We ran r2SCAN on Li on Ga's site next to Mn on Ga's site in wurtzite GaN (P63mc) (charge 0, Cs symmetry, local vibrational mode: the 6th highest of 7, mostly of atoms other than the defect's Li, in a phonon gap) (remark: its lab check passed, but had no case like this) and found that its harmonic ¹⁴N → ¹⁵N isotope shift for an N atom 2.21 Å from the defect Li atom is -8.5 cm-1.

We ran r²SCAN+rVV10 on the reaction SbH3(g) → SbH2* + H* (dissociative adsorption; SbH2 goes to the Al atom and H to the As atom) at two bonded surface atoms (bare Al and bare As) on clean AlAs(110) surface (1.36 nm² cell) (remark: charges from the smooth valence density) and found that its atoms-in-molecules (Bader) charge on the reacting arsenic in the activated complex is -1.34 e, its atoms-in-molecules (Bader) charge on the reacting aluminum in the activated complex is 1.93 e, its atoms-in-molecules (Bader) charge on the reacting antimony in the activated complex is 0.38 e and its atoms-in-molecules (Bader) charge on the reacting hydrogen in the activated complex is -0.39 e.

We ran a collision-limit estimate on ωB97M(2)//PBE0-D3(BJ) on the gas-phase reaction [Ag(Me-amd)]2 → 2 Ag(Me-amd) (Me-amd: N,N'-dimethylacetamidinato) (remark: not checked against measurements) and found that its log10(k∞,max/s⁻¹) at 400 °C is -2.8.

We ran RPBE//r²SCAN+rVV10 on the reaction Zn(acnac)2* → Zn vacancy + Zn(acnac)2(g) (acnac = 4-iminopent-2-en-2-olate) at a top Zn atom (originally bonded to 4 F and 1 O) on fluorinated wurtzite ZnO(101̄0) with 11.9 F/nm² (1.34 nm² cell) (remark: not checked against measurements; the surface is metastable, as it has a lower form) and found that its desorption energy (E_des) of the etch product is 0.23 eV.

When a complex of a N-for-O substitution and a Sc-for-Hf substitution in monoclinic hafnium dioxide (P2₁/c) (charge -1, spin 1/2, on the O site with 4 Hf at a mean 2.20 Å, about C1 symmetry, nucleus: O with 2 Hf at 2.04 to 2.10 Å and 1 Sc at 2.07 Å, 2.63 Å from the atom with the most spin, mean of 2 alike) is calculated with r²SCAN on HSE06 geometries (remark: this charge is never the stable one), the spin-up minus spin-down electron count in the atom's Voronoi cell is 0.039 electrons.

We ran r²SCAN+rVV10 on wurtzite GaN with Li on 4.17% of the cation sites and Ti on 8.33% of the cation sites (stress-free, one quasi-random Ga42Ti4Li2N48 cell, uniform polarization reversal through the layered hexagonal structure) and found that its mean anion–cation relative displacement is 1.266 angstrom and its effective charge of an anion over its travel is -2.96 e.

We ran PBEsol on HSE06 geometries on a Zn-for-Ti substitution in rutile titania (P4₂/mnm) (charge -1, spin 1/2, about Cs symmetry, nucleus: Zn with 6 O at 2.05 to 2.11 Å, part of the defect, 2.11 Å from the atom with the most spin) (remark: this charge is never the stable one; the isotropic part lacks core polarization) and found that its isotropic hyperfine coupling constant of ⁶⁷Zn is -10.3 MHz and its ⁶⁷Zn anisotropic hyperfine constant b (A∥ = a + 2b) is -0.57 MHz.

When a shorted capacitor of polar (Pca21) Hf0.5Zr0.5O2 (001) on Ti-ended TiN(111) and under Nb-ended NbN(111) (8 cation planes thick, ordered alloy, rock-salt TiN and rock-salt NbN strained to fit the film, abrupt single-domain model, polarization counted from cubic fluorite, at the bottom electrode) is calculated with LDA on r²SCAN+rVV10 geometries (remark: the same calculation in r2SCAN+rVV10 missed its lab check; an electrode reconstructed; a band edge may be pinned at the Fermi level; electrons in the film probably pin an interface's barrier; includes any change in the interface's bonding), the change in electron barrier height on polarisation reversal (pointing away from the electrode minus towards it) is 0.38 eV.

When the reactant complex of the gas-phase ligand exchange TaBr5 + Al(N(CH3)2)3 → Ta(N(CH3)2)Br4 + Al(N(CH3)2)2Br (singlet) is calculated with ωB97X-D3(BJ), the separation of the aluminum and bromine atoms between which the reaction forms a bond is 2.80 angstrom and the Al-Br Mayer bond order (bond formed by the reaction) is 0.27.

When Cd-doped wurtzite ZnO with Cd on 8.33% of cation sites ((0001) film at -2% biaxial strain, one quasi-random Zn44Cd4O48 cell, uniform polarization reversal through the layered hexagonal structure) is calculated with HSE06 on r²SCAN+rVV10 geometries (remark: not checked against measurements), the polarization switching barrier is 358.2 meV per formula unit.

We ran r²SCAN+rVV10 on the etch step (*N)2ZrF2 + HF(g) → (*N)ZrF3 + *NH (HF breaking the Zr-N back bond; once the site has reacted with 1 HF; Zr in place of the reacting Si atom; the site also has a dative bond to *NH; the site also has a dative bond to *NH2) on β-Si₃N₄(0001) with a mixed termination of 6.0 NH₂ nm⁻² and 6.0 NH nm⁻² (1.50 nm² cell) (remark: this method missed its lab check on barriers; a higher saddle may lie on the way; the saddle covers only a later part of the step; the saddle may be that of another motion) and found that its activation barrier with respect to the path's initial configuration is 0.44 eV, its relative TS energy (separated reactants = 0) is -0.62 eV and its largest energy rise from any state to a later one on the reaction profile (overall barrier) is 0.44 eV.

When Th diffusion along the Σ5 (310)[001] symmetric tilt grain boundary in fcc Ir is calculated with PBEsol (remark: the same calculation in r2SCAN missed its lab check), the sum of migration energy along [001] and any defect formation energy is 4.27 eV, the sum of migration energy along [13̄0] and any defect formation energy is 4.16 eV, the minimum activation energy over directions, referenced to bulk diffusion is 0.78 eV and the effective boundary activation energy with segregation, Qgb + E_seg, minus the bulk activation energy (lowest-Q direction) is -3.12 eV.

We ran r²SCAN+rVV10//rev-vdW-DF2 on the reaction Si3H8* → SiH3SiH2* + SiH3* on Ru/Si-terminated CsCl-type RuSi(110) precovered with 6.2 CO per nm² (0.97 nm² cell) (remark: the same calculation in rev-vdW-DF2 missed its lab check on clean surfaces' barriers; it may split as it lands; the barrier may be too high, as the path starts above the reactants' lowest state; the saddle has no imaginary mode on a rigid slab; the surface itself rearranges) and found that its forward barrier Ea,fwd, referenced to the adsorbed reactant is 1.04 eV.

When a Ta-for-Ga substitution in GaAs (gallium(III) arsenide) (charge +1, spin 1/2, about D2d symmetry, nucleus: Ga with 4 As at 2.44 to 2.48 Å, 4.05 Å from the atom with the most spin, mean of 8 alike) is calculated with PBEsol on HSE06 geometries (remark: the isotropic part lacks core polarization), the gallium-69 contact hyperfine constant is 127 MHz and the b(⁶⁹Ga) (axial hf term, A∥ = a + 2b) is 4.03 MHz.

We ran PBEsol on HSE06 geometries on an O dangling bond (backed by one Si) (charge -1; 5.4 Å into the amorphous SiO2 from the interface; nearest its centre are O at 0.0 Å, Si at 1.5 Å and O at 2.7 Å) in a stack of SiO2 on Si(001) under 1.5% biaxial compression (remark: atoms' shifts narrowly missed their lab check; one small model of the interface) and found that its initial-state shift in the 1s binding energy of one oxygen atom caused by the defect centered 3.8 Å away is -0.67 eV, its initial-state O 1s BE shift due to the defect for the atom with the lower of 2 distinct values 4.0 Å from its center is -0.74 eV and its change in O 1s binding energy on introducing the defect (initial-state model, single atom, higher in value of 2 kinds of site 4.0 Å from the defect centre) is -0.54 eV.

When the removal of one surface atom as Si(g) on 4H polytype SiC(112̄0), adsorbed O coverage 3.7 nm⁻² on the initially clean surface (1.07 nm² cell) is calculated with r²SCAN+rVV10 (remark: not checked against measurements; a lower structure may exist; a rebuilt layer, which a real surface needn't reach; an upper bound), the removal energy at the easiest site found, with any ligands taken from the surface is 8.09 eV.

When Sb diffusing by the vacancy mechanism in orthorhombic TiSi₂ (titanium disilicide) (Cmcm) (on Si's site, paired with a vacancy of Si, axes a < c < b) is calculated with RPBE on r²SCAN geometries (remark: the same calculation in r2SCAN missed its lab check), the Q at fixed vacancy concentration is 0.39 eV.

When a neutral N atom on Ge's site in clean Ge(111)-(2×2) with adatoms (1.66 nm² cell) is calculated with r²SCAN+rVV10, the mean host–N bond length for substitutional N at a threefold site in the top atomic layer is 1.94 angstrom, the average N–host bond length for N in the third atomic layer is 2.07 angstrom and the d_avg of the N–host bonds with N in atomic layer 6 is 2.12 angstrom.

We ran r2SCAN on a Ga atom (bonded to 5 O; to 4 O without the defect; 2.98 Å from the defect) at interstitial H (charge -1; as a hydroxyl; nearest metals Ga at 2.4 Å, In at 2.7 Å, Ga at 2.8 Å, Ga at 3.0 Å and Ga at 3.0 Å) in amorphous In-Ga-Zn-O (In:Ga:Zn = 3:2:1) (remark: such values missed their lab check; a learned potential made the glass; metals trap two of the electrons, and in HSE06 such forms are almost never as stable as charge +1) and found that its C_Q(⁷¹Ga) is 12.0 MHz and its quadrupolar asymmetry parameter ηQ is 0.49.

When Zn substituting for Si near the a-SiO₂/a-InGaZnO₄ interface (2.3 Å into the amorphous SiO2 from interface 1, at a site bonded to 4 O) is calculated with HISS (remark: one site in one model; includes a wider rearrangement of the stack; involves a charge at which the stack's own anions bond to each other; not converged with the cell's size; the same calculation in HSE06 missed its lab check), the thermodynamic transition level ε(+2/+1) relative to the valence band maximum of amorphous InGaZnO₄ is 1.29 eV, the thermodynamic transition level ε(+1/0) relative to the valence band maximum of amorphous InGaZnO₄ is 1.81 eV and the thermodynamic transition level ε(0/-1) relative to the valence band maximum of amorphous InGaZnO₄ is 2.74 eV.

When Ge on Zr's site next to Hf on Zr's site in monoclinic ZrO2 (P21/c) (charge -1, spin 1/2, about C1 symmetry, nucleus: Hf with 7 O at 2.04 to 2.27 Å, part of the defect, 3.06 Å from the atom with the most spin) is calculated with DD-PBE0 on HSE06 geometries (remark: this charge is never the stable one; the isotropic part lacks core polarization), the isotropic hyperfine coupling constant of ¹⁷⁷Hf is 2.73 MHz and the ¹⁷⁷Hf anisotropic hyperfine parameter b (A∥ = a + 2b) is 0.41 MHz.

When a Zn atom (neighbours O at 1.94, 2.01 and 2.03 Å; H at 1.55 Å; nearest metal In at 2.91 Å; 1.55 Å from the defect) at interstitial H (charge -1; as H on metal; nearest metals Zn at 1.5 Å, Zn at 1.8 Å, Zn at 1.9 Å, Zn at 2.9 Å and Zn at 3.4 Å) in amorphous In-Ga-Zn-O (In:Ga:Zn = 2:1:3) is calculated with r2SCAN (remark: such values missed their lab check; a learned potential made the glass; usually not the lowest form at this charge; includes a lasting rearrangement of the glass), the ⁶⁷Zn quadrupole coupling constant (C_Q) is 20.7 MHz and the quadrupolar asymmetry parameter ηQ is 0.75.

When OOH adsorbed on the Ru(0001) surface precovered with 11.8 × 10^14 O atoms/cm² (1.02 nm² cell) is calculated with rev-vdW-DF2 (remark: an adsorbed state may be short-lived), the smallest bond length between O of the adsorbate and Ru of the surface is 2.08 angstrom, the r(O–O) within the adsorbate is 1.50 angstrom and the intramolecular O–H bond length of the adsorbed species is 0.98 angstrom.

When one impact of a neutral 50 eV Ar atom on α-quartz SiO₂(0001) with 9.7 geminal silanols per nm², Cl-substituted at 6.3 OH sites per nm² (incident along the normal, on a line that passes 1.52 Å from Cl 0.7 Å above the top and 1.33 Å from O 2.2 Å below the top, slab at 0 K, depths below the host's highest atom, negative above it) is calculated with r²SCAN molecular dynamics (remark: the total energy wasn't well conserved; one trajectory, not a mean), the E_kin of the slab at 441.3 fs is 9.33 eV.

We ran HSE06 on r²SCAN geometries on an In atom (bonded to 6 O; to 5 O without the defect; 2.47 Å from the defect) at interstitial H (charge -1; as a hydroxyl; nearest metals In at 2.5 Å, In at 2.5 Å, In at 2.6 Å, In at 2.9 Å and In at 2.9 Å) in amorphous In-Zn oxide (In:Zn = 5:1) (remark: such values missed their lab check, which had only other elements; a learned potential made the glass; the structure isn't a minimum in HSE06; it may ionize in a larger cell; metals trap two of the electrons, and in HSE06 such forms are almost never as stable as charge +1; includes a lasting rearrangement of the glass) and found that its ¹¹⁵In NMR quadrupolar coupling parameter C_Q is 283 MHz.

We ran HSE06 on r²SCAN+rVV10 geometries on antipolar orthorhombic (Pbca) Hf0.5Zr0.5O2 with Y on 12.5% of the cation sites and compensating vacancies on 3.12% of the O sites (clamped to the polar phase's (111) plane at 0% biaxial strain, in its own lowest orientation, one quasi-random Hf14Zr14Y4O62 cell) (remark: not checked against measurements) and found that its total energy difference with respect to the Pca2_1 ferroelectric film is 0.1 meV per formula unit.

When a Be-for-Cd substitution in cubic ordered Mg₀.₇₅Cd₀.₂₅Te (P4̄3m) (an ordered alloy) is calculated with r²SCAN+rVV10 with HSE06 band edges, the only thermodynamically stable charge state is 0.00 e.

When the gas-phase protolysis MoCl2I2 + HI → MoClI3 + HCl is calculated with ωB97M-V//ωB97X-D3(BJ) (remark: this method missed its lab check on transition metals' reaction enthalpies), the H(products) − H(reactants) at 298 K is -3.5 kJ mol⁻¹, the free enthalpy of reaction ΔrG at 100 °C and 1 bar is 0.3 kJ mol⁻¹, the free enthalpy of reaction ΔrG at 200 °C and 1 bar is 1.5 kJ mol⁻¹, the free enthalpy of reaction ΔrG at 300 °C and 1 bar is 2.8 kJ mol⁻¹ and the free enthalpy of reaction ΔrG at 400 °C and 1 bar is 4.1 kJ mol⁻¹.

When a Zr-for-In substitution in InP (indium(III) phosphide) (in its lowest form at each charge) is calculated with DD-r²SCAN, the isotropic elastic dipole in charge state +1 with the Fermi level at the VBM (positive for lattice expansion) is 1.7 eV.

When an O atom (neighbours Ga at 1.83 Å (which has 4 O), Ga at 1.99 Å (5 O), Zn at 2.05 Å (4 O), Zn at 2.43 Å (5 O)) in amorphous GaZnO_x (Ga/Zn = 1/2) (defect-free, quenched sample 6) is calculated with r2SCAN (remark: not checked against measurements; a learned potential made the glass), the initial-state O 1s core-level binding energy shift relative to the O average in the defect-free film is -0.14 eV.

We ran r²SCAN+rVV10 on a gain peak (mostly the antisymmetric deformation of CH3 bonded to N; the lower in wavenumber of 2 such) in the infrared difference spectrum (after less before, reacting groups only, field normal to the surface, 20 cm-1 line width) of the step Si-H* + Hf(NEtMe)4 → Si-Hf(NEtMe)3* + HNEtMe on Si(100)-(2×1), with one H on each dimer atom (1.2 nm² cell) (remark: the product may have lower forms) and found that its harmonic frequency ω is 1466 cm-1.

When vanadium diffusing by the vacancy mechanism in cubic Ni₃Si (trinickel silicide) (Pm3̄m) (on Ni's site, paired with a vacancy of Ni) is calculated with PBEsol on r²SCAN geometries (remark: the same calculation in r2SCAN missed its lab check; an upper bound), the Q at fixed vacancy concentration is 0.96 eV.